First-principles data

tetragonal YNbO4 [I41/a]
functional: SCAN+rVV10
calculated band gap: 4.43 eV
measured: YNbO4 (C2/c): band gap 4.1 eV

In3BiS2SeTe3 [Imm2]
functional: MACE-MPA-0 (machine-learned potential)
formation energy from the elements: -0.19 eV atom⁻¹

PtCoO$_2$ (platinum cobalt oxide) [R-3m, rhombohedral], tellurium dopant on a cobalt site (TeCo), 1 in 7
functional: rev-vdW-DF2
DOS within ~0.4 eV of E$_F$: 0.497 states/eV per atom

Sr3MgAg8 [Cm], neutral Sr interstitial, 36-atom cell, from the pure elements
functional: PET-OMAD-S (machine-learned potential)
remark: doubtful: a label or description may not fit the structure that was computed
energy of formation: 1.20 eV

TaNb$_2$Ge$_6$ (tantalum niobium germanide) [C222, orthorhombic], (001) surface, 13.5 Å film
functional: BEEF-vdW
remark: doubtful: it includes the strain energy of another functional's geometry
surface formation energy: 1.73 J/m²

FeCr2Se4 [C2/m], (010) surface, 9.0 Å film
functional: PBEsol
electron work function: 4.85 eV

Lu2C3N6 [R-3c], Ca substituting for Lu, 1 in 8
functional: r2SCAN
calculated widest DOS gap near the Fermi level E$_F$: 4.405 eV
calculated electronic gap between occupied and empty levels: 0.000 eV

wurtz-stannite Cu$_2$MgSiSe$_4$, chlorine dopant on a selenium site (ClSe) (site 1 of 3), 1 in 16
functional: r2SCAN+rVV10
net spin magnetisation per cell: 1 μ_B
largest single-site spin moment (m$_{max}$): 0.281 μ_B

Sc$_2$CF$_2$, neutral vacant carbon site (VC) in a sheet, 35-atom cell
functional: PBEsol
calculated widest DOS gap near the Fermi level E$_F$: 0.743 eV
calculated electronic gap between occupied and empty levels: 0.000 eV

intermetallic ScHf$_4$Rh$_5$ [P4/mmm, tetragonal], (110) surface, 9.2 Å film
functional: r2SCAN
electron work function: 4.05 eV

intermetallic ZrAgAl [P-6m2, hexagonal], (11-20) surface, 6.7 Å film
functional: r2SCAN
surface formation energy: 1.69 J/m²

Z phase (CrNbN), (101) surface, 11.1 Å film
functional: r2SCAN+rVV10
DOS within ~0.2 eV of E$_F$: 0.483 states/eV per atom

Ta$_3$B$_2$As [P6$_3$/mmc, hexagonal], neutral native tantalum interstitial (Ta$_{\mathrm{i}}$), 36-atom cell
functional: r2SCAN
maximum host-atom displacement: 0.374 Å

La$_2$AlSi (lanthanum aluminum silicide) [P2$_1$/m, monoclinic], (110) surface, 10.0 Å film
functional: HSE06
DOS within ~0.2 eV of E$_F$: 0.449 states/eV per atom

Fe2Pd5Au [Pbam], neutral Pd vacancy (site 1 of 3), 32-atom cell
functional: PBEsol
DOS within ~0.4 eV of E$_F$: 1.018 states/eV per atom
DOS spin polarization near E$_F$: -62.30 %
net spin magnetisation per cell: 32.8 μ_B
largest single-site spin moment (m$_{max}$): 3.333 μ_B

Sc5Se4 [I4/m], neutral Sc vacancy (4-fold site), 27-atom cell
functional: HISS
DOS within ~0.4 eV of E$_F$: 0.628 states/eV per atom

intermetallic NbRu$_3$ [P6$_3$/mmc, hexagonal]
functional: r2SCAN
DOS within ~0.2 eV of E$_F$: 1.277 states/eV per atom

Mo3Te4 [R-3], I substituting for Te (3-fold site), 1 in 16
functional: r2SCAN
ΔE$_{sub}$: -0.38 eV

La$_2$SnI$_2$ (lanthanum tin iodide) [R-3m, rhombohedral], bismuth dopant on a lanthanum site (BiLa), 1 in 14
functional: optPBE-vdW
remark: doubtful: it includes the strain energy of another functional's geometry
ΔE$_{sub}$: 1.89 eV

ZrHf$_4$S$_8$Te$_2$ [C2/m, monoclinic], two-dimensional structure, 2 layers
functional: r2SCAN+D3(BJ)
IP: 5.22 eV

SnTiNb$_2$S$_8$ (tin titanium niobium sulfide) [C2, monoclinic], two-dimensional structure, 2 layers
functional: r2SCAN+D3(BJ)
remark: doubtful: the cells may differ in a second way, such as a distortion that only some of them made, so their differences needn't come from the stated change
mean NN distance: 2.430 Å

intermetallic IrRh$_6$Zn [P4/mmm, tetragonal], ruthenium dopant on a rhodium site (RuRh) (next to 4 Ir and 8 Rh), 1 in 24
functional: r2SCAN
DOS within ~0.4 eV of E$_F$: 0.990 states/eV per atom

β-ZnP$_2$, palladium dopant on a phosphorus site (PdP) (site 4 of 4), 6.25% Pd
functional: PBEsol
remark: doubtful
net spin magnetisation per cell: 0.325 μ_B
largest single-site spin moment (m$_{max}$): 0.049 μ_B

Gd$_6$AsO$_8$ [P3, trigonal], middle pair
functional: MS1
remark: doubtful: it includes the strain energy of another functional's geometry
pair interaction energy (negative = attractive): -3.639 eV